Computed values

formula	symmetry	case	theory	result
W<sub>2</sub>TiMoSi<sub>4</sub>	Pm, #6	-	r2SCAN meta-GGA	cell parameter a 4.760 Å; lattice parameter b 4.075 Å; c lattice constant 5.846 Å; crystal density 9.135 g/cc; mean NN distance 2.479 Å; angle between the a and c axes of the conventional cell 90.88 deg
La<sub>2</sub>HfO<sub>5</sub>	Cmcm, #63	-	r2SCAN meta-GGA	cell parameter a 4.194 Å; lattice parameter b 12.03 Å; c lattice constant 11.14 Å; crystal density 6.338 g/cc; mean NN distance 2.158 Å
BeCN<sub>2</sub>	I-4m2, #119	at 2.5 GPa	HSE06 hybrid DFT	cell parameter a 2.947 Å; c lattice constant 8.532 Å; crystal density 2.198 g/cc; mean NN distance 1.347 Å; shortest Be–neighbor distance in the first coordination shell 1.735 Å; longest Be bond length in the first coordination shell 1.735 Å
KGaC	P6<sub>3</sub>/mmc, #194	-	r2SCAN meta-GGA	cell parameter a 3.472 Å; c lattice constant 10.34 Å; crystal density 3.716 g/cc; mean NN distance 2.427 Å; average bond length from Ga to its 3 closest atoms 2.005 Å
Sr<sub>4</sub>NiPtCu<sub>2</sub>P<sub>4</sub>	Imm2, #44	+2% biaxial strain in the (001) plane	r2SCAN meta-GGA	cell parameter a 4.115 Å; lattice parameter b 18.04 Å; c lattice constant 6.917 Å; crystal density 5.532 g/cc; mean NN distance 2.588 Å; shortest P–neighbor distance in the first coordination shell 2.208 Å
BaPtInSn<sub>2</sub>	Imm2, #44	+0.8% biaxial strain in the (001) plane	r2SCAN meta-GGA	cell parameter a 4.848 Å; lattice parameter b 4.994 Å; c lattice constant 11.29 Å; crystal density 8.322 g/cc; mean NN distance 2.857 Å; shortest In–neighbor distance in the first coordination shell 2.728 Å
Ba<sub>2</sub>Zn<sub>4</sub>Al<sub>2</sub>SiGe	Amm2, #38	-	r2SCAN meta-GGA	cell parameter a 6.341 Å; lattice parameter b 6.365 Å; c lattice constant 10.77 Å; crystal density 5.280 g/cc; mean NN distance 2.763 Å; shortest Ge–neighbor distance in the first coordination shell 2.639 Å
La<sub>2</sub>Ru<sub>2</sub>GeSi	P4mm, #99	at 8 GPa	r2SCAN meta-GGA	cell parameter a 4.213 Å; c lattice constant 6.769 Å; crystal density 8.025 g/cc; mean NN distance 2.626 Å; shortest Ge–neighbor distance in the first coordination shell 2.479 Å; longest Ge bond length in the first coordination shell 2.479 Å